DFT results

crystal, symmetry, functional, result
CsGaSb2, "P4_2/mnm, #136", "the study of doping limits (r2SCAN+rVV10, against HSE06's band edges)", EF − EV at the p-type doping limit -0.29 eV
ordered MgTe0.5Se0.5, "I-42d, #122", "the study of doping limits (r2SCAN+rVV10, against HSE06's band edges)", "EF − EV at the p-type doping limit 0.38 eV; CBM energy minus n-type Fermi-level pinning energy -0.39 eV; max(n-type doping limit below CBM, p-type doping limit above VBM) 0.38 eV"